1. the aqueous cleavage of the Si-O bond of Si(OH)2F-OSi(OH)3 (a cluster model of SiO2) by water (helped by NH4⁺), 3 further explicit waters, etchant at 1 mol/L, associative path: ωB97M-V/SMD//B3LYP-D4 (remark: this method missed its lab check; in ωB97M-V/SMD it lies below a neighboring minimum, so is no barrier from that side) Gibbs energy of the fourth transition state relative to the separated reactants (Si-O breaks, 25 °C) 50.1 kJ/mol
2. acid attack by aqueous H3O⁺ on the silicon nitride model cluster Si(NH2)2F-N(SiH3)2 with hydrolysis of its Si–N bond, 3 further explicit waters, etchant at 1 mol/L, associative path: ωB97M-V/C-PCM//B3LYP-D4 (remark: this method missed its lab check) Gibbs energy of the fourth transition state relative to the separated reactants (Si-O forms, 25 °C) -44.6 kJ/mol, Gibbs energy of the fourth intermediate relative to the separated reactants (adduct, 25 °C) -56.7 kJ/mol, Gibbs energy of the fifth transition state relative to the separated reactants (3 H transfers, 25 °C) -3.9 kJ/mol, Gibbs energy of the fifth intermediate relative to the separated reactants (adduct, 25 °C) -68.0 kJ/mol, Gibbs energy of the sixth transition state relative to the separated reactants (Si-N breaks, 25 °C) -52.4 kJ/mol, Gibbs energy of the product complex relative to the separated reactants (25 °C) -96.9 kJ/mol
3. Si–N hydrolysis at Si(NH2)2-NH in cyclic Si(NH2)2NH(SiH2NH)2 (silicon nitride cluster model, aq, H3PO4-assisted), 3 further explicit waters, etchant at 1 mol/L, associative path: LC-ωPBE-D3(BJ)/SMD//B3LYP-D4 (remark: this method missed its lab check) Gibbs energy of the fourth transition state relative to the separated reactants (H transfer, 25 °C) -28.3 kJ/mol, Gibbs energy of the fourth intermediate relative to the separated reactants (adduct, 25 °C) -41.8 kJ/mol, Gibbs energy of the fifth transition state relative to the separated reactants (Si-N breaks, 25 °C) -24.4 kJ/mol, Gibbs energy of the product complex relative to the separated reactants (25 °C) -90.5 kJ/mol
4. aqueous cleavage of the Ge-N bond of Ge(OH)3-NHGeH3 (a cluster model of germanium oxynitride) by F⁻, 3 further explicit waters, etchant at 1 mol/L, associative path: ωB97M-V/SMD//B3LYP-D4 (remark: this method missed its lab check) Gibbs energy of the fourth transition state relative to the separated reactants (Ge-N breaks, 25 °C) 44.4 kJ/mol, Gibbs energy of the product complex relative to the separated reactants (25 °C) 6.4 kJ/mol
5. water attack facilitated by H2SO4(aq) on the SiN_x model cluster Si(NH2)3-N(SiH3)2 with rupture of the Si–N bond, 3 further explicit waters, etchant at 1 mol/L, its parts already together, associative path: r2SCAN-D4/SMD//B3LYP-D4 (remark: this method missed its lab check) Gibbs energy of the fourth transition state relative to the separated reactants (Si-N breaks, 25 °C) -38.1 kJ/mol, Gibbs energy of the product complex relative to the separated reactants (25 °C) -137.1 kJ/mol
6. the aqueous cleavage of the Ge-O bond of Ge(OH)F2-OGe(OH)3 (a cluster model of GeO2) by F⁻, 3 further explicit waters, etchant at 1 mol/L, associative path: LC-ωPBE-D3(BJ)/SMD//B3LYP-D4 (remark: this method missed its lab check) Gibbs energy of the fourth transition state relative to the separated reactants (Ge-O breaks, 25 °C) -8.9 kJ/mol, Gibbs energy of the product complex relative to the separated reactants (25 °C) -32.0 kJ/mol
7. H2PO4⁻-assisted reaction Si(OSiH3)2F-OSiH3 + H2O (aq, Si-O cleavage, SiO2 cluster model), 3 further explicit waters, etchant at 1 mol/L, associative path: r2SCAN-D4/SMD//B3LYP-D4 (remark: this method missed its lab check) Gibbs energy of the fourth transition state relative to the separated reactants (Si-O breaks, 25 °C) 51.5 kJ/mol, Gibbs energy of the product complex relative to the separated reactants (25 °C) 25.3 kJ/mol
8. rupture of the Si–N linkage of Si(NH2)3-N(SiH3)2, a molecular model of silicon nitride, by HF together with H3PO4 in aqueous medium, 3 further explicit waters, etchant at 1 mol/L, its parts already together, associative path: ωB97M-V/C-PCM//B3LYP-D4 (remark: this method missed its lab check) Gibbs energy of the fourth transition state relative to the separated reactants (H transfer, 25 °C) -57.0 kJ/mol, Gibbs energy of the fourth intermediate relative to the separated reactants (adduct, 25 °C) -58.7 kJ/mol, Gibbs energy of the fifth transition state relative to the separated reactants (Si-N breaks, 25 °C) -45.7 kJ/mol, Gibbs energy of the product complex relative to the separated reactants (25 °C) -119.7 kJ/mol